We ran rev-vdW-DF2 on MoCp2Cl2 adsorbed on Mo(110) precovered with 9.1 CO per nm² (1.75 nm² cell) (remark: an adsorbed state may be short-lived) and found that its shortest bond from adsorbate Cl to surface Mo is 2.53 Å, its longest Mo-C bond length within the adsorbate is 2.39 Å, its longest C-C bond length within the adsorbate is 1.44 Å and its longest Mo-Cl bond length within the adsorbate is 2.63 Å.